Simulation summary

Lu2O7Si2 (C2/m) by HSE06+BSE (remark: doubtful) => binding energy of the lowest direct exciton 1.039 eV, energy of the lowest bright exciton 5.497 eV, refractive index at 589 nm with excitons 1.845 [experiment: Lu2O7Si2 (C2/m): refractive index = 1.74 (Ce-doped)]